Relaxed structures from a DFT study of these cases:
- C on N's site with added H near the interface of Al2O3 on GaN(0001)
- C on N's site near the interface of Al2O3 on GaN(0001)

They can include metastable forms and reference structures, such as a clean host or a free molecule. Learned potentials proposed many of the starting structures, and made any amorphous part.

A periodic cell (Al52CGa75H5N74O79), relaxed in r2SCAN:
286
Lattice="11.4785 0 0 -0.4415 11.47 0 -0.3313 -0.3754 23.6772" pbc="T T T"
N 7.858 5.505 0.032
N 0.791 10.1 0.03
N 8.738 2.465 0.104
N 2.524 4.013 0.077
N 10.95 4.794 0.118
N 6.961 8.562 0.147
N 6.539 0.181 0.228
N 0.335 1.696 0.182
N 4.749 6.271 0.159
N 1.683 7.073 0.242
N 3.905 9.376 0.183
N 10.041 7.842 0.282
N 9.154 10.897 0.282
Ga 5.158 1.492 0.67
Ga 2.156 2.201 0.697
Ga 7.353 3.745 0.67
Ga 4.313 4.476 0.743
Ga 2.543 10.635 0.74
Ga 8.299 0.741 0.849
Ga 10.473 3.016 0.761
Ga 1.222 5.252 0.792
Ga 9.572 6.014 0.794
Ga 6.554 6.758 0.768
Ga 3.484 7.582 0.804
Ga 0.337 8.369 0.82
Ga 5.669 9.837 0.822
Ga 10.965 11.348 0.795
Ga 8.682 9.092 0.882
N 5.185 1.45 2.66
N 2.111 2.208 2.665
N 10.501 2.98 2.712
N 7.396 3.737 2.67
N 4.312 4.499 2.702
N 1.227 5.276 2.733
N 9.606 6.028 2.742
N 6.53 6.796 2.727
N 3.444 7.575 2.738
N 2.539 10.632 2.704
N 10.953 11.389 2.738
N 8.288 0.702 2.775
N 0.347 8.348 2.752
N 8.722 9.101 2.805
N 5.649 9.865 2.758
Ga 3.432 0.946 3.34
Ga 5.641 3.223 3.329
Ga 2.554 3.983 3.342
Ga 6.508 0.194 3.365
Ga 0.354 1.712 3.361
Ga 8.728 2.494 3.368
Ga 10.934 4.76 3.369
Ga 7.838 5.507 3.357
Ga 4.762 6.28 3.351
Ga 1.675 7.068 3.357
Ga 10.056 7.812 3.384
Ga 6.955 8.576 3.402
Ga 3.87 9.367 3.365
Ga 0.793 10.125 3.398
Ga 9.18 10.895 3.396
N 6.519 0.186 5.314
N 3.424 0.943 5.301
N 0.349 1.71 5.324
N 8.742 2.477 5.325
N 5.646 3.226 5.29
N 2.547 3.993 5.293
N 10.937 4.763 5.315
N 7.845 5.521 5.31
N 4.756 6.294 5.306
N 1.671 7.092 5.293
N 10.06 7.812 5.336
N 6.966 8.592 5.344
N 3.868 9.365 5.317
N 0.78 10.12 5.342
N 9.187 10.889 5.344
Ga 5.187 1.45 5.948
Ga 4.316 4.501 5.924
Ga 1.239 5.319 5.901
Ga 6.527 6.799 5.947
Ga 3.434 7.576 5.941
Ga 11.391 -0.069 5.994
Ga 8.289 0.687 5.961
Ga 2.113 2.216 5.977
Ga 10.505 2.982 5.983
Ga 7.407 3.741 5.953
Ga 9.608 6.027 5.964
Ga 0.34 8.334 5.978
Ga 8.744 9.098 5.971
Ga 5.634 9.874 5.956
Ga 2.543 10.634 5.971
H 0.908 4.171 7.589
N 8.287 0.661 7.914
N 5.177 1.44 7.896
N 2.116 2.193 7.948
N 7.425 3.733 7.904
N 4.362 4.498 7.87
C 1.194 5.171 7.936
N 9.555 6.038 7.918
N 6.524 6.82 7.892
N 3.409 7.557 7.893
N 0.34 8.303 7.934
N 8.759 9.096 7.921
N 5.622 9.873 7.904
N 2.53 10.615 7.92
N -0.073 -0.091 7.952
N 10.505 2.957 7.956
Ga 8.735 2.437 8.547
Ga 5.658 3.216 8.51
Ga 4.761 6.296 8.488
Ga 6.973 8.616 8.513
Ga 3.855 9.347 8.536
Ga 6.508 0.19 8.555
Ga 3.426 0.913 8.585
Ga 0.354 1.674 8.64
Ga 2.667 3.959 8.608
Ga 7.808 5.53 8.563
Ga 1.659 7.03 8.56
Ga 10.052 7.792 8.583
Ga 0.787 10.076 8.61
Ga 9.194 10.881 8.578
Ga 10.802 4.781 8.658
N 5.636 3.243 10.437
N 4.773 6.311 10.413
N 6.984 8.662 10.446
N 6.484 0.238 10.502
N 3.401 0.909 10.543
N 8.736 2.438 10.488
N 7.801 5.529 10.528
N 1.686 7.007 10.546
N 10.06 7.745 10.539
N 3.846 9.359 10.478
N 9.215 10.882 10.525
N 0.348 1.631 10.638
N 2.623 3.953 10.557
N 10.844 4.736 10.612
N 0.797 10.007 10.576
Ga 1.219 5.193 11.001
Ga 7.394 3.711 11.058
Ga 4.394 4.55 11.094
Ga 6.5 6.869 11.073
Ga 3.476 7.572 11.083
Ga 8.768 9.107 11.091
Ga 5.623 9.914 11.06
Ga 8.273 0.655 11.183
Ga 5.148 1.51 11.171
Ga 2.13 2.192 11.227
Ga 10.466 2.909 11.165
Ga 0.333 8.223 11.245
Ga 2.535 10.598 11.208
Ga 9.513 6.024 11.3
Ga -0.513 11.261 11.297
H 8.301 0.59 12.717
O 1.107 5.019 12.84
O 6.568 7.395 12.835
O 4.795 1.931 12.947
O 7.319 3.365 12.882
O 4.789 4.783 12.931
O 3.866 7.502 12.888
O 9.068 8.962 12.921
O 5.32 10 12.876
O 1.829 2.438 13.062
O 10.393 2.99 13.1
O 9.011 6.137 13.148
O -0.256 10.706 13.094
O 2.548 10.838 13.091
O 0.22 7.847 13.157
Al 8.125 7.681 13.666
Al 5.605 3.304 13.751
Al 0.507 3.586 13.797
Al 5.279 8.389 13.806
Al 8.725 2.904 13.898
Al 4.024 6.067 13.923
Al 0.837 6.374 13.933
Al 4.158 10.907 13.939
Al 10.563 9.198 14.07
Al 1.125 11.139 14.302
Al 2.836 2.401 14.542
O 8.648 1.331 14.756
O -0.295 5.238 14.826
O 2.422 6.197 14.765
Al 9.332 5.744 14.921
O 6.957 8.629 14.856
O 5.533 0.472 15.017
O 4.114 3.597 14.998
O 4.237 9.428 14.972
O 5.073 6.867 15.065
O 9.647 7.631 15.105
O 3.044 0.743 15.223
O 0.415 0.785 15.176
O 6.648 2.98 15.234
O 8.972 4.023 15.193
O 0.707 9.627 15.23
O 9.436 10.246 15.217
Al 10.141 0.502 15.369
O 1.352 3.151 15.372
Al 7.021 1.176 15.597
O 7.52 5.947 15.657
Al 7.954 9.646 15.947
Al 6.493 7.325 16.128
Al 7.455 4.227 16.296
Al 4.497 0.844 16.504
Al 2.413 6.495 16.513
Al 0.616 1.974 16.638
Al -0.167 5.064 16.631
O 7.251 11.099 16.566
Al 4.34 3.967 16.727
Al 4.062 9.164 16.662
O 10.32 1.436 16.845
O 2.578 8.221 16.849
O 0.741 6.491 16.913
Al 0.973 9.113 16.89
O 9.723 5.833 16.961
Al 9.617 7.618 17.023
O 7.965 8.277 17.085
O 6.141 1.446 17.213
O 3.807 2.372 17.28
O 5.916 4.53 17.371
O 3.228 5.22 17.415
O 5.321 8.063 17.351
O 10.765 8.911 17.436
O -0.032 3.553 17.51
O 3.972 10.758 17.462
O 8.498 3.826 17.778
Al 9.562 2.468 18.027
Al 7.143 0.378 18.085
O 1.502 1.399 18.118
O 1.553 9.866 18.474
Al 9.055 5.368 18.697
O 8.489 1.201 18.763
Al 3.293 2.328 18.97
O 9.693 7.232 19.003
Al 5.066 7.686 19.066
Al 10.263 9.311 19.119
Al 1.525 -0.013 19.209
Al 5.886 4.646 19.201
O 2.126 3.685 19.343
O 8.673 10.131 19.349
O 5.901 10.805 19.256
O -0.636 11.027 19.312
Al 0.303 3.477 19.388
O 10.701 4.968 19.449
Al 2.922 5.327 19.373
O 4.642 6.02 19.423
O 3.741 8.822 19.426
Al 4.086 10.662 19.36
O 10.561 2.203 19.508
O 1.671 6.651 19.461
O 3.39 0.613 19.599
Al 1.938 8.455 19.65
Al 9.856 0.509 19.68
O 4.8 3.28 19.668
O 7.529 5.219 19.703
Al -0.198 6.675 19.813
O 6.494 8.102 19.936
Al 7.107 9.695 19.866
O 0.111 8.511 20.077
O 1.575 -0.269 21.137
O 6.726 2.091 21.336
O 0.532 3.632 21.31
O 3.039 5.141 21.299
O 3.974 10.632 21.324
O 9.317 0.636 21.412
O 3.398 2.294 21.548
O 5.801 4.777 21.524
O 2.035 8.661 21.47
Al 5.234 2.945 21.552
O 8.957 3.864 21.576
Al 7.598 5.138 21.647
O 10.78 6.327 21.555
O 7.236 9.766 21.636
Al 3.161 0.466 21.676
O 8.016 6.928 21.722
O 4.825 7.651 21.74
O 10.02 9.272 21.733
Al 0.471 9.602 21.762
Al 8.342 2.14 21.893
Al 2.23 3.65 21.867
Al 10.602 4.527 21.913
Al 6.627 8.076 21.887
Al 4.474 5.903 21.974
Al 3.661 9.013 22.007
Al 9.624 7.534 22.135
Al 8.759 10.486 22.142
H -0.018 1.298 22.838
H 6.243 -0.223 22.884
H 1.347 6.724 22.899
N 3.091 0.519 23.648
N 5.259 2.871 23.642

A periodic cell (Al52CGa75H5N74O79), relaxed in r2SCAN:
286
Lattice="11.4785 0 0 -0.4415 11.47 0 -0.3313 -0.3754 23.6772" pbc="T T T"
N 7.859 5.494 0.033
N 0.792 10.082 0.026
N 8.735 2.454 0.101
N 2.524 4.001 0.073
N 10.951 4.784 0.115
N 6.962 8.55 0.148
N 6.539 0.168 0.224
N 0.333 1.682 0.178
N 4.75 6.261 0.162
N 1.684 7.058 0.242
N 3.906 9.36 0.182
N 10.043 7.83 0.285
N 9.151 10.884 0.277
Ga 5.161 1.481 0.662
Ga 2.155 2.189 0.69
Ga 7.353 3.736 0.67
Ga 4.312 4.465 0.743
Ga 2.543 10.619 0.733
Ga 8.298 0.729 0.844
Ga 10.47 3.006 0.755
Ga 1.222 5.239 0.793
Ga 9.574 6.001 0.798
Ga 6.555 6.746 0.771
Ga 3.482 7.568 0.811
Ga 0.341 8.351 0.826
Ga 5.668 9.825 0.823
Ga 10.964 11.329 0.785
Ga 8.683 9.079 0.882
N 5.189 1.44 2.651
N 2.107 2.19 2.66
N 10.494 2.969 2.701
N 7.394 3.726 2.67
N 4.309 4.486 2.703
N 1.227 5.257 2.731
N 9.61 6.011 2.745
N 6.529 6.782 2.73
N 3.439 7.557 2.745
N 2.538 10.61 2.695
N 10.948 11.36 2.724
N 8.286 0.688 2.771
N 0.351 8.324 2.758
N 8.721 9.083 2.804
N 5.647 9.852 2.759
Ga 3.437 0.921 3.311
Ga 0.336 1.687 3.326
Ga 5.639 3.213 3.328
Ga 2.55 3.97 3.341
Ga 6.507 0.182 3.363
Ga 8.724 2.481 3.365
Ga 10.941 4.742 3.379
Ga 7.842 5.494 3.36
Ga 4.761 6.269 3.355
Ga 1.673 7.038 3.385
Ga 10.058 7.795 3.389
Ga 6.954 8.564 3.402
Ga 3.867 9.349 3.367
Ga 0.793 10.104 3.393
Ga 9.174 10.876 3.391
N 6.513 0.178 5.314
N 3.438 0.907 5.271
N 0.317 1.67 5.279
N 8.734 2.462 5.322
N 5.643 3.221 5.293
N 2.549 3.95 5.294
N 10.94 4.734 5.32
N 7.85 5.51 5.312
N 4.756 6.282 5.312
N 1.667 7.037 5.319
N 10.062 7.795 5.339
N 6.961 8.582 5.344
N 3.865 9.349 5.319
N 0.78 10.098 5.338
N 9.171 10.868 5.338
Ga 2.091 2.151 5.849
Ga 5.184 1.447 5.938
Ga 4.308 4.491 5.918
Ga 6.532 6.789 5.944
Ga 8.283 0.675 5.96
Ga 10.504 2.959 5.975
Ga 7.408 3.733 5.952
Ga 1.233 5.243 6.006
Ga 9.621 6.006 5.973
Ga 3.423 7.56 5.953
Ga 0.349 8.304 5.983
Ga 8.743 9.076 5.971
Ga 5.63 9.866 5.956
Ga 2.541 10.615 5.967
Ga 10.934 11.368 5.978
N 1.982 2.033 7.828
N 8.275 0.661 7.916
N 5.161 1.469 7.893
N 10.495 2.924 7.942
H 1.758 3.031 7.903
N 7.424 3.737 7.905
N 4.406 4.546 7.873
N 9.602 6.007 7.924
N 6.566 6.83 7.891
N 3.438 7.603 7.906
N 0.341 8.332 7.938
N 8.759 9.074 7.921
N 5.628 9.892 7.905
N 2.523 10.652 7.921
N 10.918 11.328 7.936
C 1.228 5.238 7.974
Ga 8.727 2.443 8.546
Ga 5.664 3.235 8.523
Ga 4.814 6.368 8.492
Ga 6.978 8.629 8.516
Ga 3.858 9.383 8.539
Ga 6.498 0.208 8.557
Ga 3.431 0.941 8.589
Ga 0.237 1.59 8.645
Ga 10.924 4.736 8.599
Ga 7.851 5.529 8.563
Ga 1.662 7.068 8.576
Ga 10.069 7.773 8.584
Ga 0.779 10.084 8.61
Ga 9.161 10.853 8.578
Ga 2.743 4.376 8.722
N 5.64 3.264 10.449
N 4.783 6.339 10.42
N 6.472 0.265 10.508
N 3.391 0.947 10.532
N 8.737 2.448 10.488
N 7.809 5.541 10.53
N 10.068 7.757 10.545
N 6.985 8.682 10.45
N 3.85 9.394 10.482
N 9.208 10.891 10.528
N 0.337 1.639 10.624
N 2.644 4.011 10.59
N 10.857 4.741 10.597
N 1.697 7.056 10.592
N 0.794 10.033 10.577
Ga 1.2 5.245 11.025
Ga 7.405 3.724 11.063
Ga 4.429 4.582 11.134
Ga 6.517 6.888 11.079
Ga 3.484 7.607 11.1
Ga 8.773 9.112 11.097
Ga 5.626 9.936 11.068
Ga 8.27 0.67 11.185
Ga 5.138 1.537 11.183
Ga 2.116 2.226 11.197
Ga 10.466 2.932 11.161
Ga 2.53 10.623 11.202
Ga 9.531 6.025 11.288
Ga 0.335 8.251 11.264
Ga -0.52 11.271 11.307
H 8.295 0.599 12.718
O 6.586 7.407 12.841
O 7.321 3.363 12.885
O 1.108 5.034 12.856
O 3.89 7.527 12.899
O 9.076 8.973 12.928
O 5.331 10.018 12.884
O 4.754 1.979 12.955
O 1.828 2.449 13.033
O 4.819 4.815 12.956
O 10.4 2.994 13.101
O 9.025 6.14 13.147
O -0.251 10.714 13.1
O 2.554 10.846 13.083
O 0.218 7.861 13.177
Al 8.143 7.686 13.671
Al 5.614 3.323 13.768
Al 0.518 3.59 13.799
Al 5.301 8.407 13.814
Al 8.732 2.908 13.9
Al 4.035 6.096 13.936
Al 4.155 10.911 13.95
Al 0.839 6.387 13.951
Al 10.571 9.206 14.078
Al 1.134 11.143 14.306
Al 2.871 2.397 14.493
O 8.659 1.334 14.757
O -0.288 5.241 14.84
O 2.432 6.212 14.77
Al 9.339 5.745 14.922
O 6.969 8.638 14.861
O 5.543 0.488 15.006
O 4.127 3.603 15.001
O 4.249 9.439 14.98
O 5.085 6.885 15.078
O 9.646 7.635 15.111
O 3.063 0.741 15.203
O 0.429 0.787 15.18
O 6.659 2.984 15.239
O 8.975 4.028 15.193
O 0.717 9.63 15.235
O 9.448 10.255 15.225
O 1.384 3.142 15.35
Al 10.155 0.511 15.37
Al 7.031 1.179 15.598
O 7.526 5.953 15.665
Al 7.966 9.653 15.95
Al 6.506 7.335 16.137
Al 7.46 4.232 16.299
Al 4.505 0.85 16.501
Al 2.423 6.505 16.516
Al 0.64 1.989 16.631
Al -0.157 5.086 16.642
O 7.254 11.103 16.566
Al 4.338 3.967 16.73
Al 4.074 9.17 16.669
O 10.334 1.463 16.837
O 0.742 6.529 16.897
O 2.594 8.227 16.854
Al 0.976 9.1 16.892
O 9.728 5.837 16.969
Al 9.62 7.622 17.028
O 7.971 8.285 17.092
O 6.148 1.448 17.212
O 3.811 2.371 17.281
O 5.917 4.529 17.373
O 3.222 5.22 17.417
O 5.333 8.071 17.359
O 10.765 8.914 17.44
O 0.014 3.572 17.504
O 3.98 10.765 17.463
O 8.505 3.828 17.778
Al 9.555 2.463 18.028
Al 7.143 0.374 18.086
O 1.511 1.399 18.119
O 1.556 9.861 18.474
Al 9.058 5.369 18.702
O 8.493 1.194 18.759
Al 3.295 2.322 18.97
O 9.695 7.235 19.01
Al 5.07 7.683 19.07
Al 10.266 9.309 19.124
Al 1.53 -0.017 19.207
Al 5.888 4.642 19.203
O 5.905 10.8 19.257
O -0.632 11.027 19.31
Al 0.311 3.477 19.381
O 2.134 3.682 19.351
O 10.707 4.969 19.444
Al 2.925 5.324 19.376
O 4.644 6.016 19.421
O 3.746 8.819 19.426
O 8.677 10.13 19.354
Al 4.09 10.66 19.363
O 10.564 2.205 19.498
O 1.673 6.647 19.457
O 3.393 0.607 19.602
Al 1.944 8.452 19.649
Al 9.861 0.508 19.68
O 4.803 3.274 19.668
O 7.531 5.215 19.705
Al -0.195 6.673 19.818
O 6.501 8.095 19.937
Al 7.11 9.689 19.865
O 0.116 8.509 20.079
O 1.578 -0.28 21.136
O 6.728 2.084 21.331
O 0.533 3.627 21.306
O 3.041 5.139 21.301
O 3.978 10.624 21.325
O 9.321 0.632 21.41
O 3.4 2.287 21.548
O 5.803 4.771 21.524
O 2.041 8.651 21.469
Al 5.236 2.938 21.55
O 8.959 3.857 21.573
Al 7.599 5.132 21.65
O 10.783 6.32 21.556
O 7.235 9.76 21.635
Al 3.163 0.458 21.675
O 8.019 6.92 21.724
O 4.829 7.642 21.738
O 10.02 9.263 21.73
Al 0.474 9.59 21.76
Al 8.341 2.133 21.892
Al 2.231 3.644 21.862
Al 10.604 4.52 21.913
Al 6.63 8.068 21.888
Al 4.476 5.896 21.98
Al 3.665 9.004 22.007
Al 9.626 7.526 22.138
Al 8.759 10.478 22.137
H -0.019 1.284 22.834
H 6.244 -0.24 22.88
H 1.35 6.711 22.899
N 3.092 0.506 23.646
N 5.26 2.863 23.64

A periodic cell (Al52CGa75H5N74O79), relaxed in r2SCAN:
286
Lattice="11.4785 0 0 -0.4415 11.47 0 -0.3313 -0.3754 23.6772" pbc="T T T"
N 7.867 5.491 0.034
N 0.8 10.081 0.032
N 8.745 2.449 0.104
N 2.532 3.998 0.073
N 10.959 4.779 0.118
N 6.971 8.548 0.149
N 6.546 0.165 0.229
N 0.341 1.678 0.178
N 4.758 6.259 0.159
N 1.691 7.056 0.244
N 3.914 9.359 0.184
N 10.051 7.827 0.287
N 9.161 10.882 0.282
Ga 5.167 1.477 0.667
Ga 2.163 2.183 0.687
Ga 7.362 3.731 0.67
Ga 4.323 4.462 0.737
Ga 2.552 10.619 0.74
Ga 8.307 0.725 0.849
Ga 10.48 2.999 0.759
Ga 1.231 5.236 0.792
Ga 9.581 5.998 0.798
Ga 6.563 6.743 0.769
Ga 3.491 7.567 0.809
Ga 0.348 8.351 0.827
Ga 5.677 9.821 0.825
Ga 10.972 11.329 0.795
Ga 8.692 9.076 0.886
N 5.192 1.435 2.658
N 2.117 2.184 2.655
N 10.508 2.959 2.708
N 7.406 3.721 2.67
N 4.325 4.484 2.696
N 1.237 5.253 2.734
N 9.618 6.009 2.746
N 6.54 6.78 2.729
N 3.449 7.557 2.744
N 2.548 10.611 2.704
N 10.961 11.365 2.737
N 8.295 0.683 2.775
N 0.36 8.323 2.761
N 8.733 9.081 2.809
N 5.657 9.847 2.761
Ga 3.44 0.925 3.335
Ga 5.651 3.207 3.326
Ga 2.568 3.956 3.319
Ga 6.515 0.178 3.365
Ga 0.359 1.689 3.352
Ga 8.734 2.476 3.368
Ga 10.943 4.736 3.368
Ga 7.848 5.49 3.359
Ga 4.771 6.266 3.351
Ga 1.685 7.041 3.376
Ga 10.069 7.792 3.394
Ga 6.965 8.561 3.406
Ga 3.878 9.349 3.369
Ga 0.803 10.103 3.4
Ga 9.186 10.875 3.398
N 6.523 0.173 5.314
N 3.432 0.92 5.296
N 0.351 1.682 5.312
N 8.745 2.458 5.325
N 5.656 3.213 5.288
N 2.583 3.938 5.268
N 10.951 4.729 5.316
N 7.856 5.505 5.313
N 4.766 6.282 5.307
N 1.679 7.029 5.318
N 10.076 7.79 5.348
N 6.975 8.579 5.349
N 3.874 9.347 5.32
N 0.791 10.093 5.345
N 9.19 10.868 5.347
Ga 5.191 1.439 5.945
Ga 4.332 4.489 5.915
Ga 1.278 5.202 5.883
Ga -0.083 -0.095 5.991
Ga 8.292 0.67 5.963
Ga 2.11 2.18 5.962
Ga 10.512 2.953 5.981
Ga 7.413 3.726 5.955
Ga 9.62 6.001 5.971
Ga 6.537 6.786 5.951
Ga 3.437 7.559 5.953
Ga 0.363 8.307 5.992
Ga 8.756 9.077 5.979
Ga 5.642 9.862 5.959
Ga 2.552 10.618 5.974
H 0.439 6.019 7.487
N -0.078 -0.098 7.946
N 8.283 0.652 7.916
N 5.169 1.451 7.893
N 2.086 2.205 7.925
N 10.482 2.914 7.944
N 7.403 3.732 7.907
N 4.305 4.516 7.861
C 1.145 5.321 7.949
N 9.593 6.002 7.931
N 6.537 6.812 7.895
N 3.455 7.605 7.904
N 8.772 9.078 7.93
N 5.642 9.886 7.906
N 2.534 10.635 7.924
N 0.36 8.32 7.955
Ga 8.711 2.429 8.549
Ga 5.621 3.234 8.505
Ga 2.552 3.994 8.509
Ga 4.767 6.306 8.489
Ga 6.98 8.614 8.518
Ga 3.878 9.384 8.544
Ga 6.504 0.203 8.559
Ga 3.416 0.939 8.579
Ga 0.337 1.665 8.626
Ga 7.828 5.525 8.562
Ga 10.073 7.775 8.598
Ga 0.787 10.091 8.614
Ga 9.192 10.871 8.58
Ga 10.84 4.679 8.653
Ga 1.74 7.114 8.652
N 5.615 3.259 10.434
N 4.771 6.329 10.414
N 6.474 0.257 10.509
N 3.388 0.935 10.535
N 8.724 2.446 10.489
N 2.579 3.991 10.477
N 7.802 5.534 10.526
N 6.984 8.668 10.451
N 3.853 9.387 10.486
N 9.211 10.886 10.528
N 0.333 1.636 10.624
N 10.843 4.73 10.611
N 1.704 7.055 10.619
N 10.068 7.748 10.553
N 0.796 10.027 10.58
Ga 1.205 5.229 11.001
Ga 7.379 3.719 11.053
Ga 4.358 4.566 11.063
Ga 6.503 6.872 11.075
Ga 3.498 7.604 11.113
Ga 8.77 9.108 11.097
Ga 5.631 9.929 11.069
Ga 8.268 0.663 11.185
Ga 5.13 1.529 11.176
Ga 2.109 2.226 11.185
Ga 10.457 2.91 11.171
Ga 2.532 10.621 11.206
Ga 9.517 6.02 11.295
Ga 0.331 8.252 11.277
Ga -0.517 11.273 11.3
H 8.301 0.597 12.719
O 1.106 5.03 12.838
O 6.583 7.39 12.84
O 7.311 3.369 12.878
O 4.765 4.787 12.908
O 3.89 7.52 12.907
O 9.072 8.966 12.928
O 5.337 10.003 12.885
O 4.76 1.957 12.955
O 1.836 2.457 13.026
O 10.394 2.988 13.103
O 9.024 6.133 13.149
O -0.251 10.707 13.096
O 2.556 10.834 13.091
O 0.216 7.857 13.18
Al 5.602 3.322 13.746
Al 8.139 7.676 13.67
Al 0.518 3.587 13.79
Al 5.301 8.39 13.816
Al 8.72 2.905 13.896
Al 4.031 6.07 13.923
Al 0.84 6.378 13.94
Al 4.162 10.898 13.945
Al 10.567 9.203 14.079
Al 1.133 11.138 14.305
Al 2.87 2.398 14.491
O 8.652 1.331 14.755
O -0.287 5.236 14.832
O 2.429 6.202 14.762
Al 9.341 5.739 14.924
O 6.966 8.624 14.861
O 5.539 0.476 15.008
O 4.125 3.611 14.993
O 4.254 9.426 14.98
O 5.085 6.856 15.072
O 9.645 7.629 15.11
O 3.055 0.746 15.208
O 0.424 0.785 15.172
O 6.653 2.981 15.227
O 8.974 4.021 15.19
O 0.715 9.628 15.236
O 9.444 10.251 15.223
O 1.381 3.141 15.345
Al 10.151 0.508 15.366
Al 7.025 1.176 15.593
O 7.53 5.945 15.665
Al 7.962 9.644 15.949
Al 6.502 7.321 16.135
Al 7.459 4.224 16.294
Al 4.501 0.846 16.498
Al 2.426 6.5 16.509
Al 0.64 1.983 16.626
Al -0.151 5.078 16.636
O 7.251 11.095 16.562
Al 4.341 3.968 16.724
Al 4.075 9.165 16.669
O 10.334 1.457 16.834
O 2.594 8.222 16.85
O 0.747 6.518 16.897
Al 0.978 9.096 16.891
O 9.734 5.829 16.964
Al 9.62 7.615 17.027
O 7.971 8.277 17.091
O 6.149 1.446 17.209
O 3.815 2.372 17.277
O 5.92 4.525 17.371
O 3.227 5.219 17.415
O 5.331 8.06 17.356
O 10.768 8.907 17.439
O 0.016 3.566 17.502
O 3.98 10.761 17.462
O 8.505 3.821 17.775
Al 9.556 2.457 18.025
Al 7.143 0.37 18.081
O 1.514 1.394 18.114
O 1.558 9.856 18.474
Al 9.062 5.362 18.698
O 8.495 1.186 18.757
Al 3.301 2.32 18.966
O 9.699 7.226 19.008
Al 5.074 7.678 19.069
Al 10.271 9.306 19.121
Al 1.534 -0.02 19.204
Al 5.893 4.637 19.2
O 5.908 10.797 19.255
O -0.628 11.023 19.309
Al 0.314 3.471 19.379
O 2.139 3.677 19.351
O 10.71 4.962 19.445
Al 2.929 5.322 19.373
O 4.649 6.012 19.423
O 3.749 8.815 19.425
O 8.682 10.125 19.357
Al 4.093 10.656 19.362
O 10.565 2.2 19.496
O 1.676 6.643 19.458
O 3.396 0.604 19.6
Al 1.946 8.448 19.65
Al 9.864 0.502 19.679
O 4.81 3.268 19.668
O 7.536 5.209 19.704
Al -0.193 6.667 19.817
O 6.504 8.094 19.938
Al 7.114 9.688 19.867
O 0.118 8.504 20.08
O 1.582 -0.282 21.136
O 6.736 2.08 21.333
O 0.538 3.62 21.307
O 3.046 5.135 21.301
O 3.982 10.621 21.323
O 9.327 0.627 21.411
O 3.407 2.283 21.549
Al 5.243 2.933 21.549
O 5.809 4.766 21.526
O 2.044 8.649 21.47
O 8.965 3.853 21.576
Al 7.605 5.127 21.648
O 10.788 6.315 21.557
O 7.243 9.757 21.637
Al 3.168 0.455 21.674
O 8.025 6.917 21.724
O 4.834 7.64 21.739
O 10.028 9.26 21.737
Al 0.479 9.589 21.763
Al 8.349 2.128 21.894
Al 2.237 3.64 21.86
Al 10.61 4.514 21.913
Al 6.636 8.066 21.888
Al 4.482 5.893 21.975
Al 3.67 9.002 22.008
Al 9.632 7.522 22.139
Al 8.767 10.475 22.142
H -0.015 1.277 22.834
H 6.251 -0.24 22.885
H 1.356 6.709 22.901
N 3.1 0.502 23.645
N 5.269 2.856 23.641
